Calculated properties

compound; case; functional; remark; E_⊥ in the film (normal to the film plane, negative if opposing P) [MV/cm]
a shorted capacitor of polar (Pca21) Hf0.5Zr0.5O2 (001) between W(110) electrodes; 8 cation planes thick, ordered alloy, bcc W strained to fit the film, abrupt single-domain model, polarization counted from cubic fluorite, with 1 O added for each outermost cation at its top interface, polarized away from the top interface; RPBE on r²SCAN+rVV10 geometries; not checked against measurements; -0.9
a shorted capacitor of polar (Pca21) Hf0.5Zr0.5O2 (111) between Ru(0001) electrodes; 6 cation planes thick, ordered alloy, hcp Ru strained to fit the film, abrupt single-domain model, polarization counted from cubic fluorite, with Ta in place of all the outermost cations and 1/2 O added for each outermost cation at its top interface, polarized toward the top interface; r²SCAN+rVV10; "not checked against measurements; the film became distorted at an interface"; -3.0
short-circuited Mo(110)/Hf0.5Zr0.5O2(001)/Mo(110) capacitor with a polar Pca2_1 film; 8 cation planes thick, ordered alloy, at +1% biaxial strain, bcc Mo strained to fit the film, abrupt single-domain model, polarization counted from cubic fluorite; r²SCAN+rVV10; not checked against measurements; -2.2
zero-bias junction of w-Al0.67Sc0.33N(0001) with Ti-terminated TiN(111) on both sides; 16 cation planes thick, ordered alloy with zigzag chains of the rarer cation, rock-salt TiN strained to fit the film, abrupt single-domain model; r²SCAN+rVV10; "not checked against measurements; the electrode is strained by up to 5.6%"; 3.0
a shorted capacitor of polar (Pca21) Hf0.5Zr0.5O2 (001) between Ti-ended TiN(111) electrodes; 8 cation planes thick, ordered alloy, rock-salt TiN strained to fit the film, abrupt single-domain model, polarization counted from cubic fluorite, with 1/6 O added for each outermost cation at its top interface, polarized toward the top interface; PBEsol on r²SCAN+rVV10 geometries; "not checked against measurements; sensitive to spin"; 0.1
a shorted capacitor of tetragonal (P4mm) PbTiO3 (001) between V(001) electrodes; 16 cation planes thick, ending in TiO2 below and PbO above, bcc V strained to fit the film, abrupt single-domain model, polarized away from the top interface; RPBE on r²SCAN+rVV10 geometries; "not checked against measurements; the electrode is strained by up to 7.9%; sensitive to the k-mesh; carriers spilled into the film in r2SCAN+rVV10, so barriers and fields reflect a pinned band edge, not the interface"; -1.0